Calculated properties

We ran HSE06 on Sr2CuAg3Te4 (space group C222) and found that its mean distance from Cu to its 8 nearest neighbours is 2.908 Å.